| Formula | Symmetry | Method | Atomic volume [Å3/atom] |
|---|---|---|---|
| LaPbAlSnO6 | F-43m | DFT (r2SCAN) | 12 |
| orthorhombic Ti2N2O | Cmc2_1 | DFT (r2SCAN) | 16 |